Relaxed structures from a DFT study of Cl2 adsorbed on bare bixbyite In2O3(111)

They can include metastable forms and reference structures, such as a clean host or a free molecule. Learned potentials proposed many of the starting structures, and made any amorphous part.

A slab (Cl2In48O72), relaxed in r2SCAN+rVV10 with the first 40 atoms held:
122
Lattice="14.3236 0 0 -7.1618 12.4046 0 0 0 25" pbc="T T F"
O -0.072 6.263 5
O 1.769 9.211 5
O -1.705 9.331 5
O 3.417 6.011 5.369
O -3.668 6.436 5.37
O 0.243 12.359 5.369
O 10.505 0.03 5.508
O 8.788 2.981 5.468
O 1.933 3.287 5.507
O 5.347 3.3 5.468
O 7.343 6.12 5.468
O 9.039 9.083 5.508
In -0.003 8.268 5.784
In 6.966 1.944 5.857
In 9.152 5.06 5.857
In 5.36 5.396 5.857
In -1.804 5.543 5.966
In 3.259 8.071 5.965
In -1.462 11.191 5.966
In 10.611 2.016 6.104
In 3.6 2.203 6.105
In 1.517 5.307 6.093
In 7.268 8.181 6.105
In -3.327 8.433 6.094
In 1.802 11.065 6.093
In 0.326 2.225 6.333
In -5.4 11.005 6.333
In 5.066 11.575 6.333
O 1.904 0.682 6.372
O 12.775 1.308 6.37
O 6.798 10.41 6.373
O 5.116 0.781 6.595
O 11.085 4.04 6.595
O 5.277 7.579 6.595
O -0.346 4.232 6.854
O 3.665 9.989 6.854
O -3.326 10.585 6.854
O 1.596 7.308 7.069
O -1.633 7.364 7.07
O 0.03 10.133 7.069
O 7.216 2.203 7.957
O 5.449 5.054 7.962
O 8.806 5.151 7.959
O 10.517 1.814 8.235
O 3.473 2.387 8.236
O 7.487 8.2 8.235
O 1.934 4.867 8.374
O -3.921 8.292 8.366
O 1.973 11.644 8.367
O 0.308 1.988 8.469
O -5.599 11.14 8.466
O 5.282 11.678 8.466
In 2.046 0.825 8.831
In 5.349 1.29 8.758
In 12.58 1.359 8.834
In 10.527 3.985 8.756
In 5.602 7.122 8.757
In 6.851 10.216 8.825
In -0.002 4.134 8.976
In 7.16 4.133 8.975
In -3.589 10.335 8.971
In 3.577 10.338 8.968
In 1.74 6.906 9.115
In -2.052 7.442 9.117
In 0.297 10.461 9.122
In 8.714 1.143 9.194
In 3.792 4.279 9.2
In 8.97 6.976 9.193
O -0.31 6.282 9.483
O 1.881 8.988 9.463
O -1.585 9.531 9.465
O -1.935 3.401 9.581
O 5.18 9.024 9.583
O -3.254 12.376 9.579
O 6.828 0.08 9.722
O 10.847 5.881 9.714
O 3.804 6.458 9.735
O 5.512 3.119 9.994
O 8.865 3.217 9.992
O 7.101 6.068 9.99
O 1.629 0.905 10.88
O 12.716 0.957 10.883
O 7.131 10.543 10.872
O 0.343 4.04 11.098
O -3.846 10.088 11.091
O 3.501 10.671 11.081
O 9.049 0.684 11.347
O 3.234 4.224 11.361
O 9.201 7.485 11.356
O 0.336 10.269 11.494
In -0.329 6.045 11.616
O 1.552 6.969 11.588
O -1.907 7.585 11.575
In 2.074 9.107 11.593
In -1.774 9.67 11.602
In 10.719 6.063 11.844
In 5.362 9.615 11.839
In 7.068 0.068 11.862
In -1.526 2.96 11.857
In 3.702 6.242 11.858
In -3.837 12.239 11.857
In 11.052 0.188 11.994
In 1.798 2.724 11.986
In 8.619 9.481 11.981
In 8.96 2.865 12.093
In 5.172 3.199 12.095
In 7.354 6.321 12.09
In -0.002 0.002 12.16
O -1.937 4.981 12.441
O -1.883 11.585 12.446
O 6.98 2.139 12.49
O 8.971 4.965 12.48
O 5.529 5.286 12.487
O 3.818 8.238 12.494
O 3.663 1.831 12.584
O 10.902 2.254 12.587
O 6.908 8.314 12.57
O 0.065 2.006 12.949
O -5.463 11.341 12.947
O 5.393 11.458 12.946
Cl 2.612 9.797 14.166
Cl 1.453 11.387 14.783

A slab (Cl2In48O72), relaxed in r2SCAN+rVV10 with the first 40 atoms held:
122
Lattice="14.3236 0 0 -7.1618 12.4046 0 0 0 25" pbc="T T F"
O -0.072 6.263 5
O 1.769 9.211 5
O -1.705 9.331 5
O 3.417 6.011 5.369
O -3.668 6.436 5.37
O 0.243 12.359 5.369
O 10.505 0.03 5.508
O 8.788 2.981 5.468
O 1.933 3.287 5.507
O 5.347 3.3 5.468
O 7.343 6.12 5.468
O 9.039 9.083 5.508
In -0.003 8.268 5.784
In 6.966 1.944 5.857
In 9.152 5.06 5.857
In 5.36 5.396 5.857
In -1.804 5.543 5.966
In 3.259 8.071 5.965
In -1.462 11.191 5.966
In 10.611 2.016 6.104
In 3.6 2.203 6.105
In 1.517 5.307 6.093
In 7.268 8.181 6.105
In -3.327 8.433 6.094
In 1.802 11.065 6.093
In 0.326 2.225 6.333
In -5.4 11.005 6.333
In 5.066 11.575 6.333
O 1.904 0.682 6.372
O 12.775 1.308 6.37
O 6.798 10.41 6.373
O 5.116 0.781 6.595
O 11.085 4.04 6.595
O 5.277 7.579 6.595
O -0.346 4.232 6.854
O 3.665 9.989 6.854
O -3.326 10.585 6.854
O 1.596 7.308 7.069
O -1.633 7.364 7.07
O 0.03 10.133 7.069
O 7.218 2.192 7.962
O 5.455 5.05 7.959
O 8.803 5.148 7.958
O 10.515 1.814 8.236
O 3.473 2.384 8.235
O 7.489 8.201 8.235
O 1.937 4.863 8.366
O -3.914 8.291 8.367
O 1.975 11.646 8.375
O 0.308 1.985 8.466
O -5.598 11.14 8.467
O 5.28 11.678 8.469
In 2.047 0.825 8.825
In 5.35 1.29 8.757
In 12.58 1.359 8.831
In 10.528 3.987 8.758
In 5.604 7.124 8.756
In 6.852 10.216 8.833
In 0.001 4.129 8.971
In 7.16 4.134 8.975
In -3.585 10.334 8.968
In 3.578 10.336 8.976
In 1.739 6.906 9.116
In -2.051 7.431 9.122
In 0.306 10.459 9.116
In 8.717 1.145 9.2
In 3.793 4.28 9.193
In 8.972 6.974 9.194
O -0.304 6.267 9.465
O 1.871 8.995 9.483
O -1.567 9.54 9.463
O -1.933 3.399 9.579
O 5.179 9.029 9.58
O -3.248 12.378 9.584
O 6.824 0.066 9.735
O 10.836 5.873 9.722
O 3.802 6.453 9.715
O 5.513 3.116 9.99
O 8.862 3.214 9.994
O 7.1 6.068 9.992
O 1.623 0.905 10.873
O 12.721 0.959 10.881
O 7.132 10.534 10.883
O 0.344 4.029 11.091
O -3.834 10.102 11.081
O 3.487 10.682 11.098
O 9.202 7.495 11.346
O 9.044 0.689 11.361
O 3.236 4.226 11.357
O -1.903 7.561 11.493
In -0.329 6.033 11.602
O 1.542 6.96 11.576
In 2.086 9.097 11.616
In -1.766 9.647 11.593
O 0.346 10.264 11.588
In 3.709 6.252 11.844
In -3.85 12.24 11.84
In 7.061 0.084 11.859
In -1.524 2.963 11.857
In 10.726 6.088 11.863
In 5.357 9.603 11.857
In 11.06 0.195 11.986
In 1.798 2.723 11.982
In 8.63 9.478 11.993
In 8.962 2.88 12.096
In 5.168 3.208 12.09
In 7.357 6.327 12.093
In 7.157 12.402 12.16
O -1.934 4.982 12.447
O 3.812 8.237 12.441
O 6.977 2.145 12.487
O 8.977 4.976 12.491
O 5.533 5.287 12.481
O -1.886 11.59 12.496
O 3.666 1.825 12.571
O 10.902 2.257 12.584
O 6.917 8.314 12.588
O 0.067 2.002 12.947
O -5.463 11.346 12.946
O 5.388 11.458 12.949
Cl -2.647 9.753 14.163
Cl -3.455 7.953 14.757

A slab (Cl2In48O72), relaxed in r2SCAN+rVV10 with the first 40 atoms held:
122
Lattice="14.3236 0 0 -7.1618 12.4046 0 0 0 25" pbc="T T F"
O -0.072 6.263 5
O 1.769 9.211 5
O -1.705 9.331 5
O 3.417 6.011 5.369
O -3.668 6.436 5.37
O 0.243 12.359 5.369
O 10.505 0.03 5.508
O 8.788 2.981 5.468
O 1.933 3.287 5.507
O 5.347 3.3 5.468
O 7.343 6.12 5.468
O 9.039 9.083 5.508
In -0.003 8.268 5.784
In 6.966 1.944 5.857
In 9.152 5.06 5.857
In 5.36 5.396 5.857
In -1.804 5.543 5.966
In 3.259 8.071 5.965
In -1.462 11.191 5.966
In 10.611 2.016 6.104
In 3.6 2.203 6.105
In 1.517 5.307 6.093
In 7.268 8.181 6.105
In -3.327 8.433 6.094
In 1.802 11.065 6.093
In 0.326 2.225 6.333
In -5.4 11.005 6.333
In 5.066 11.575 6.333
O 1.904 0.682 6.372
O 12.775 1.308 6.37
O 6.798 10.41 6.373
O 5.116 0.781 6.595
O 11.085 4.04 6.595
O 5.277 7.579 6.595
O -0.346 4.232 6.854
O 3.665 9.989 6.854
O -3.326 10.585 6.854
O 1.596 7.308 7.069
O -1.633 7.364 7.07
O 0.03 10.133 7.069
O 7.216 2.203 7.957
O 5.449 5.054 7.962
O 8.806 5.152 7.959
O 10.517 1.814 8.234
O 3.473 2.387 8.236
O 7.487 8.2 8.235
O 1.934 4.867 8.374
O -3.921 8.293 8.366
O 1.973 11.644 8.367
O 0.309 1.988 8.469
O -5.599 11.14 8.466
O 5.283 11.678 8.466
In 2.046 0.826 8.831
In 5.349 1.29 8.759
In 12.58 1.359 8.834
In 10.527 3.986 8.756
In 5.602 7.122 8.757
In 6.851 10.216 8.824
In -0.002 4.134 8.976
In 7.16 4.133 8.974
In -3.588 10.335 8.971
In 3.578 10.339 8.968
In 1.741 6.907 9.115
In -2.052 7.442 9.117
In 0.298 10.461 9.122
In 8.714 1.144 9.194
In 3.793 4.279 9.2
In 8.97 6.976 9.193
O -0.309 6.283 9.483
O 1.881 8.988 9.464
O -1.584 9.531 9.465
O -1.934 3.402 9.581
O 5.18 9.024 9.583
O -3.254 12.376 9.579
O 6.828 0.08 9.722
O 10.848 5.881 9.714
O 3.804 6.458 9.735
O 5.513 3.119 9.994
O 8.865 3.218 9.991
O 7.101 6.068 9.99
O 1.63 0.905 10.88
O 12.716 0.958 10.883
O 7.132 10.543 10.872
O 0.344 4.04 11.097
O -3.845 10.088 11.091
O 3.502 10.671 11.081
O 9.05 0.685 11.344
O 3.235 4.224 11.361
O 9.202 7.486 11.356
O 0.337 10.269 11.496
In -0.328 6.046 11.616
O 1.553 6.969 11.589
O -1.907 7.586 11.575
In 2.074 9.107 11.594
In -1.774 9.67 11.603
In 10.72 6.063 11.844
In 5.362 9.615 11.839
In 7.07 0.068 11.862
In -1.526 2.96 11.857
In 3.702 6.243 11.859
In -3.836 12.239 11.857
In 11.053 0.188 11.994
In 1.799 2.725 11.986
In 8.619 9.482 11.981
In 8.961 2.866 12.093
In 5.173 3.199 12.096
In 7.354 6.322 12.09
In -0.001 0.002 12.16
O -1.936 4.981 12.441
O -1.882 11.586 12.446
O 6.981 2.139 12.491
O 8.972 4.966 12.48
O 5.53 5.286 12.487
O 3.818 8.238 12.495
O 3.663 1.831 12.584
O 10.902 2.254 12.588
O 6.908 8.314 12.57
O 0.066 2.006 12.949
O -5.463 11.341 12.947
O 5.394 11.459 12.945
Cl 2.631 9.827 14.161
Cl 1.509 11.454 14.75

A slab (Cl2In48O72), relaxed in r2SCAN+rVV10 with the first 40 atoms held:
122
Lattice="14.3236 0 0 -7.1618 12.4046 0 0 0 25" pbc="T T F"
O -0.072 6.263 5
O 1.769 9.211 5
O -1.705 9.331 5
O 3.417 6.011 5.369
O -3.668 6.436 5.37
O 0.243 12.359 5.369
O 10.505 0.03 5.508
O 8.788 2.981 5.468
O 1.933 3.287 5.507
O 5.347 3.3 5.468
O 7.343 6.12 5.468
O 9.039 9.083 5.508
In -0.003 8.268 5.784
In 6.966 1.944 5.857
In 9.152 5.06 5.857
In 5.36 5.396 5.857
In -1.804 5.543 5.966
In 3.259 8.071 5.965
In -1.462 11.191 5.966
In 10.611 2.016 6.104
In 3.6 2.203 6.105
In 1.517 5.307 6.093
In 7.268 8.181 6.105
In -3.327 8.433 6.094
In 1.802 11.065 6.093
In 0.326 2.225 6.333
In -5.4 11.005 6.333
In 5.066 11.575 6.333
O 1.904 0.682 6.372
O 12.775 1.308 6.37
O 6.798 10.41 6.373
O 5.116 0.781 6.595
O 11.085 4.04 6.595
O 5.277 7.579 6.595
O -0.346 4.232 6.854
O 3.665 9.989 6.854
O -3.326 10.585 6.854
O 1.596 7.308 7.069
O -1.633 7.364 7.07
O 0.03 10.133 7.069
O 7.197 2.222 7.942
O 5.443 5.054 7.95
O 8.804 5.176 7.943
O 10.525 1.813 8.235
O 3.467 2.385 8.227
O 7.482 8.206 8.234
O -3.923 8.284 8.347
O 1.921 4.867 8.377
O 1.986 11.639 8.363
O 0.273 1.963 8.483
O -5.602 11.137 8.467
O 5.285 11.676 8.48
In 5.596 7.114 8.739
In 2.05 0.827 8.791
In 5.35 1.279 8.773
In 10.532 3.984 8.754
In 6.857 10.212 8.803
In 12.556 1.322 8.924
In -0.01 4.119 8.984
In 7.15 4.155 8.958
In -3.579 10.323 8.961
In 3.58 10.363 8.993
In 8.673 1.165 9.114
In 1.741 6.926 9.125
In -2.049 7.434 9.113
In 0.304 10.458 9.132
In 3.783 4.279 9.186
In 8.975 6.974 9.182
O -1.584 9.514 9.442
O -0.307 6.269 9.481
O 1.951 9.011 9.51
O 12.382 3.344 9.641
O 5.176 9.026 9.562
O -3.269 12.37 9.564
O 6.811 0.06 9.722
O 10.868 5.868 9.705
O 3.803 6.453 9.712
O 5.498 3.129 9.971
O 8.853 3.293 9.951
O 7.092 6.085 9.977
O 1.652 0.943 10.837
O 7.109 10.536 10.874
O 12.624 0.825 11.034
O 9.008 0.804 11.149
O 0.329 4.026 11.108
O -3.832 10.072 11.066
O 3.63 10.714 11.213
O 3.224 4.227 11.346
O 9.22 7.488 11.323
O 0.348 10.215 11.421
In -0.327 6.041 11.619
O 1.542 6.975 11.586
O -1.906 7.576 11.566
In -1.76 9.66 11.582
In 2.098 9.14 11.669
In 5.389 9.456 11.747
In 10.731 6.069 11.836
In 3.683 6.239 11.84
In -3.777 12.249 11.818
In 7.144 0.051 11.944
In -1.555 2.945 11.898
In 0.101 0.025 12.048
In 1.804 2.741 11.983
In 8.901 2.922 12.046
In 8.648 9.478 11.969
In 10.786 0.261 12.059
In 5.169 3.207 12.077
In 7.36 6.298 12.077
O 6.963 2.174 12.447
O 3.817 8.222 12.441
O -1.858 11.572 12.407
O -1.934 4.979 12.452
O 8.979 4.996 12.489
O 5.52 5.293 12.463
O 3.658 1.837 12.569
O 10.837 2.318 12.583
O 6.952 8.283 12.554
O 0.063 1.975 12.93
O -5.408 11.358 12.885
O 5.973 11.044 13.231
Cl 1.607 11.837 13.837
Cl 4.842 11.754 14.241
